NiAs-type CoS (P63/mmc): calculated and measured properties

Lattice constant a. Calculations give 3.299 Å with DFT-r2SCAN and 3.302 Å with DFT-PBEsol. In the lab it is 3.367 Å (NiAs type), 3.374 Å (B8), 3.36 Å (NiAs type) and 3.37 Å (β, NiAs type).

Cohesive energy. Calculations give 4.21 eV/atom with DFT-r2SCAN, 4.43 eV/atom with r2SCAN+rVV10 and 4.32 eV/atom with DFT-PBE. In the lab it is 4.1 eV per atom and 805 kJ/mol, or 4.17 eV per atom (heats of formation).

Lattice constant c. Calculations give 5.231 Å with DFT-r2SCAN and 5.029 Å with DFT-PBEsol. In the lab it is 5.18 Å (NiAs type, composition may deviate from nominal).